First-principles data

formula  symmetry  case  functional  remark  result
dissociative electron ionisation of an isolated SiHClBr2 molecule into SiClBr2⁺, atomic hydrogen and 2 outgoing electrons  -  -  PBE0-D3(BJ)//ωB97X-D3(BJ)  not checked against measurements  E_th (thermochemical, 0 K) 11.33 eV
zinc-blende BP  #216  -  hybrid DFT (HSE06)  -  radial distance R of the 4 nearest P atoms from B 1.96 angstrom; B–P bond-stretching force constant (4 nearest P neighbours) 10.1 eV/Å²
amorphous In-Ga-Zn-O (In:Ga:Zn = 1:3:2)  -  In atom (neighbours O at 2.06, 2.14, 2.24, 2.27, 2.34 and 2.46 Å; nearest metal Ga at 2.97 Å; 6.35 Å from the defect) at an O vacancy holding one H (charge 0; as H on metal; the missing O was bonded to 2 Ga and 1 Zn; nearest metals Ga at 1.7 Å, Zn at 2.0 Å, Ga at 2.8 Å, Ga at 3.3 Å and Ga at 3.3 Å)  DFT (r2SCAN)  not checked against measurements; a learned potential made the glass; it may ionize in a larger cell; this method's Ga and In couplings were 30 to 70% too small in two measured radicals; the isotropic part lacks core polarization; this form is never the stable one in HSE06  A_iso(¹¹⁵In) 75.8 MHz; A_min(¹¹⁵In) (hyperfine principal value of smallest magnitude) 75.1 MHz; second-strongest principal hyperfine coupling to the indium-115 nucleus 75.1 MHz; ¹¹⁵In HFCC (largest-magnitude principal component) 77.2 MHz
monoclinic HfO2  #14  C_i, net magnetization 0 μB (q = +2), 1 μB (q = +1)  DD-r²SCAN  such values missed their lab check  Franck–Condon energy E_FC in final charge state +2, from the ground-state geometry of initial charge state +1 1.73 eV; Huang–Rhys S of the final charge state +2 after a vertical transition at the geometry of charge state +1 39; ħΩ (charge +2, +2/+1 configuration coordinate) 41 meV; Franck–Condon energy E_FC in final charge state +1, from the ground-state geometry of initial charge state +2 1.43 eV; Huang–Rhys S of the final charge state +1 after a vertical transition at the geometry of charge state +2 32; ħΩ (charge +1, +2/+1 configuration coordinate) 40 meV
O vacancy near the (0001)-oriented 4H-SiC/Al2O3 interface  -  depth 3.1 Å in a-Al2O3 from interface 2 with the C face (000-1) of 4H-SiC, site with 3 Al neighbours  hybrid DFT (HSE06)  one site in one model; a nearby site is lower; a lower state of another sort isn't counted; this method missed its lab check  E_vert(+1 → 0) − E_V in 4H-SiC 2.79 eV; relaxation energy after the vertical transition from charge +1 to 0 1.26 eV; E_vert(0 → +1) − E_V in 4H-SiC 0.15 eV; relaxation energy after the vertical transition from charge 0 to +1 1.38 eV; mass-weighted atomic displacement on charge capture or emission, ΔQ (+1/0) 2.5 amu^½ Å
low-cristobalite SiO2 (101) facet terminated by single silanols at 4.9/nm²  -  O atom (in C5MoO5; bonded to C) of the adsorbed product of the step Mo(CO)6 → Mo(CO)5* + CO, surface coverage 0.61 nm⁻²  HSE06 ΔSCF on r²SCAN+rVV10 geometries  not checked against measurements; the product may have lower forms  core-level O 1s binding-energy shift (relative to O bonded to C in gaseous hexacarbonylmolybdenum) -1.82 eV
one In atom on free-standing pristine monolayer 1H-MoS2  -  -  HSE06+rVV10 on r²SCAN+rVV10 geometries  not checked against measurements  out-of-plane migration barrier through the layer from the landing site 6.37 eV
monoclinic As2Se3  P21/c  Br on Se's site, on the 4e site with 2 As neighbours at a mean 2.43 Å  DD-RSH-CAM  -  nearest-neighbour Br–As distance, charge state +1 2.40 angstrom; Δr(Br) from the lattice site, q = +1 0.13 angstrom; nearest-neighbour Br–As distance, charge state 0 2.43 angstrom; Δr(Br) from the lattice site, q = 0 0.45 angstrom; nearest-neighbour Br–As distance, charge state -1 2.87 angstrom; Δr(Br) from the lattice site, q = -1 1.07 angstrom
cleavage of adsorbed cyclo[CH(SiH3)CHCHCHCH] into adsorbed cyclopentadienyl and adsorbed SiH3 on the mixed Ni/Si-terminated NiSi(111) surface  -  -  rev-vdW-DF2  not checked against measurements  surface reaction energy ΔE, each adsorbate in its own cell -0.78 eV
the gas-phase reaction Ga(vinyl)3 → Ga(vinyl)2 + vinyl  -  -  ωB97M(2)//PBE0-D3(BJ)  not checked against measurements  DH_298 (bond dissociation enthalpy) 363.8 kJ mol⁻¹
the gas-phase dissociative electron attachment e⁻ + PFBr → PF + Br⁻  -  -  CCSD(T)//ωB97X-D3(BJ)  not checked against measurements  E_th (thermochemical, 0 K) -0.51 eV
amorphous InGaZnO4 (cooled at 270 K/ps)  -  Ga atom (bonded to 4 O and 1 H; to 5 O without the defect; 1.72 Å from the defect) at an O vacancy holding one H (charge -1; as H on metal; the missing O was bonded to 1 In, 1 Ga and 1 Zn; nearest metals Zn at 1.5 Å, Ga at 2.0 Å, In at 2.8 Å, In at 3.2 Å and Ga at 3.3 Å)  DFT (r2SCAN)  such values missed their lab check; a learned potential made the glass; it may ionize in a larger cell; metals trap two of the electrons, and in HSE06 such forms are almost never as stable as charge +1  gallium-71 quadrupolar coupling C_Q 9.7 MHz; quadrupolar asymmetry parameter η_Q 0.26